## V$_{3}$K$_{2}$O$_{8}$ fresnoite, (101) facet
DFT (r2SCAN) results
remark: may be polar
surface energy per unit area: 0.7 J/m2

## La3Co2TlSn6 [Cmmm], (110) surface
r²SCAN+rVV10 results
surface energy per unit area: 1.0 J/m2

## Pt$_{2}$Y$_{5}$O$_{12}$ [C2/m], (10$\bar{1}$) facet
DFT (r2SCAN) results
surface energy per unit area: 1.3 J/m2

## InVNbC [P6$_{3}$mc], (10$\bar{1}$1) facet
DFT (r2SCAN) results
surface energy per unit area: 1.9 J/m2

## Si$_{2}$BP [I$\bar{4}$2d], (213) facet
DFT (r2SCAN) results
remark: may be polar
surface energy per unit area: 1.9 J/m2

## Nb$_{2}$CH [P3m1], (10$\bar{1}$1) facet
DFT (r2SCAN) results
surface energy per unit area: 1.8 J/m2

## CuRh$_{2}$ [P$\bar{3}$m1], (01$\bar{1}$1) facet
DFT (r2SCAN) results
surface energy per unit area: 2.0 J/m2

## MoBr3 [P63/mcm], (11-20) surface
r²SCAN+U+rVV10 results
surface energy per unit area: 0.1 J/m2

## Ba$_{10}$Ge$_{7}$O$_{3}$ [P$\bar{6}$m2], (11$\bar{2}$1) facet
DFT (r2SCAN) results
surface energy per unit area: 0.6 J/m2

## LaCuOS [P4/nmm], (102) surface
r²SCAN+rVV10 results
surface energy per unit area: 0.8 J/m2

## ZnLa$_{3}$Si$_{3}$ [Cmcm], (021) facet
DFT (r2SCAN) results
surface energy per unit area: 0.9 J/m2

## W$_{4}$Nb [C2/m], (201) facet
DFT (r2SCAN) results
surface energy per unit area: 3.7 J/m2

## Cd2SiTe4 [I-4], (100) surface
r²SCAN+rVV10 results
surface energy per unit area: 0.6 J/m2

## Ni$_{2}$Y$_{6}$Li [Immm], (101) facet
DFT (r2SCAN) results
surface energy per unit area: 1.0 J/m2

## Mo$_{4}$W$_{2}$Nb$_{3}$ [P$\bar{3}$m1], (12$\bar{3}$3) facet
DFT (r2SCAN) results
surface energy per unit area: 3.2 J/m2

## CuHf$_{2}$Ge$_{2}$ [P4/mbm], (201) facet
DFT (r2SCAN) results
surface energy per unit area: 1.4 J/m2